Formula  System  Functional  Remark  Ionic polarization calculated from formal charges [μC/cm²]
Zr-substituted perovskite SrTiO3 (6 Zr on Ti sites per 8 formula units)  one special quasirandom structure, stress-free, space group P21, pseudo-cubic axes ordered a ≤ b ≤ c  r2SCAN+rVV10  not checked against measurements; the cell is polar, so this may be a frozen ferroelectric's response; omits the quantum motion that keeps real SrTiO3 non-polar; includes local shifts around the defects  6.2
rutile TiO2 with 1 Ti replaced by Ba and 2 interstitial hydrogen in a supercell of 16 formula units  lowest-energy configuration found, relaxed to zero stress, space group P1, parent rutile axes with a ≤ b  DFT (PBEsol)  not checked against measurements; the rutile cell is partly reconstructed; the rutile cell can't hold a distortion that may lower it; the cell is polar, so this may be a frozen ferroelectric's response; undoped rutile TiO2 comes out much too soft; includes local shifts around the defects  20.7